Computed values

crystal; symmetry; system; functional; remark; result
Zr10In3Bi3; P-62m; neutral zirconium-on-bismuth antisite defect (Zr_Bi), 32 atoms/cell; HSE06; -; DOS near EF (about ±0.4 eV) 0.536 states/eV per atom
NbAu2; Cmcm; lithium at the gold position (Li_Au), 1 of 24 replaced; HSE06; -; DOS near EF (about ±0.4 eV) 0.376 states/eV per atom
SrCuSb; P63/mmc; lutetium at the strontium position (Lu_Sr), 25% Lu doping; BEEF-vdW; -; DOS near EF (about ±0.4 eV) 0.309 states/eV per atom
Sc6Se2S3; C2/m; -; PBEsol; -; "DOS near EF (about ±0.4 eV) 0.512 states/eV per atom; polycrystalline shear modulus in the Voigt-Reuss-Hill approximation 43.40 GPa; isotropic Young's modulus in the Voigt–Reuss–Hill (VRH) scheme 111.8 GPa; ν (Hill average) 0.288; speed of sound (longitudinal, polycrystalline) 5.942 km s⁻¹; S-wave velocity of the polycrystalline material 3.243 km s⁻¹"
L12 YPd3; Pm-3m; neutral palladium monovacancy (V_Pd), 32 atoms/cell; HSE06; -; DOS near EF (about ±0.4 eV) 0.267 states/eV per atom
CsCl-type RuSi; Pm-3m; -; LDA; -; DOS near EF (about ±0.4 eV) 0.162 states/eV per atom
Ba3CaRh2O9; P-3m1; -; HSE06; doubtful: the run may have ended in a false, metastable or unconverged electronic or spin state; "DOS near EF (about ±0.4 eV) 0.174 states/eV per atom; degree of spin polarisation around EF -100 %"
La2CrIr3P4; P-4m2; -; PBEsol; not the ground state; "DOS near EF (about ±0.4 eV) 0.435 states/eV per atom; degree of spin polarisation around EF -1.67 %; maximum site-projected spin moment 2.185 μ_B"